* non-crystalline Al2O3 with 7.2 surface OH groups per square nanometer, inhibitor layer of (3-aminopropyl)triethoxysilane (bound by APTES + H* → SiC7H18NO2* + C2H6O), 1.11 nm² of surface per supercell: r²SCAN+rVV10 (remark: this method missed its lab check on layers' densities and losses; one more molecule would fit; one patch of a glass that a learned potential made; the slab has a lower form) saturation density of molecules, until sites are exhausted or further molecules bind over 0.9 eV more weakly than the first 0.9 molecules per nm²
* bare TiN(100) slab, inhibitor layer of benzoic acid (bound by PhCOOH → C7H5O2* + ½ H2), 1.78 nm² of surface per supercell: r²SCAN+rVV10 (remark: this method missed its lab check on layers' densities and losses; its electronic state is in doubt) saturation density of molecules, until sites are exhausted or further molecules bind over 1.8 eV more weakly than the first 5.6 molecules per nm²